According to HSEsol, Sb2Sc2Se3Te3 in Pm (at a pressure of 4 GPa) has a computed band gap of 0.48 eV.